Computed values

Formula & Case & Theory & Remark & net Bader charge of the carbon atom in the ground state [e] & Bader charge of C with the core hole (hole charge included) [e] & Extra electrons in the adsorbate's Bader volumes with the core hole relative to the ground state (overestimate of charge transfer) \\
\hline
α-cristobalite SiO2(101) with 4.9 single silanols per nm² & C atom (in C8H21HfN2; bonded to 2 H, N and C; C-N 1.45 Å, C-C 1.53 Å) of the adsorbed product of the step O-Hf(NEt2)3* → O-HfH(NEt2)2* + EtN=CHMe (earlier: Hf(NEt2)4 binds at O-H and loses NEt2 as HNEt2), coverage 0.61 per nm² & r²SCAN on r²SCAN+rVV10 geometries & the product may have lower forms & 0.39 & -0.73 & 0.10 \\